crystal  system  method  remark  result
Ga dangling bond backed by two As atoms and one O atom near the Al₂O₃ interface with the cation-terminated (001) face of In₀.₅Ga₀.₅As  0.5 Å into the In0.5Ga0.5As from interface 2, the lower cation-terminated (001) face of In0.5Ga0.5As against Al2O3, total charge 0, reaction: Ga-H → bare Ga + H on a nearby anion  HISS + transition-state theory with a kT/h prefactor  one path at one site in one model; not checked against measurements  base-10 logarithm of the zero-point-corrected forward rate in s⁻¹ at 125 °C -4.5; base-10 logarithm of the zero-point-corrected forward rate in s⁻¹ at 400 °C 2.8
O vacancy near the interface of SiO₂ on the (0001) and (000-1) faces of 4H-SiC  5.6 Å into the amorphous SiO2 from interface 2, the C face, (000-1), of 4H-SiC against SiO2, total charge 0, reaction: Si-Si + H2O → Si-OH + H-Si  HISS + transition-state theory with a kT/h prefactor  one path at one site in one model; an end point may not be fully relaxed; not checked against measurements  base-10 logarithm of the zero-point-corrected forward rate in s⁻¹ at 125 °C -9.9; base-10 logarithm of the zero-point-corrected forward rate in s⁻¹ at 400 °C -0.3; log10(k_reverse [s⁻¹]) at 125 °C, incl. ZPE -27.8; log10(k_reverse [s⁻¹]) at 400 °C, incl. ZPE -10.9
near-interface N vacancy in HfO₂/GaN(0001)  0.9 Å into the GaN from interface 2, the N face, (000-1), of GaN against HfO2, total charge +2, reaction: H in the N vacancy → the vacancy + H on a nearby anion  HSE06 + transition-state theory with a kT/h prefactor  one path at one site in one model; not checked against measurements  base-10 logarithm of the zero-point-corrected forward rate in s⁻¹ at 125 °C -12.3; base-10 logarithm of the zero-point-corrected forward rate in s⁻¹ at 400 °C -1.8
O vacancy adjacent to the Si(001)/SiO₂ interface in model 3  0.1 Å into the amorphous SiO2 from interface 1, total charge +1, reaction: Si-H-Si → Si-Si + H on a nearby anion  r2SCAN + transition-state theory with a kT/h prefactor  one path at one site in one model; more than one step, with one saddle converged; not checked against measurements  base-10 logarithm of the zero-point-corrected forward rate in s⁻¹ at 125 °C -9.5; base-10 logarithm of the zero-point-corrected forward rate in s⁻¹ at 400 °C -0.1; log10(k_reverse [s⁻¹]) at 125 °C, incl. ZPE 1.7; log10(k_reverse [s⁻¹]) at 400 °C, incl. ZPE 6.5
SiO2 on Si0.75Ge0.25(110) strained to Si  Si dangling bond (backed by three Si, a centre of the Pb family) near the interface, 0.9 Å into the Si0.75Ge0.25 from interface 1, total charge 0, reaction: Si-H + H2O → Si-OH + H2  r2SCAN+rVV10 + transition-state theory with a kT/h prefactor  one path at one site in one model; not checked against measurements  base-10 logarithm of the zero-point-corrected forward rate in s⁻¹ at 125 °C -4.5; base-10 logarithm of the zero-point-corrected forward rate in s⁻¹ at 400 °C 2.9; log10(k_reverse [s⁻¹]) at 125 °C, incl. ZPE -11.1; log10(k_reverse [s⁻¹]) at 400 °C, incl. ZPE -1.1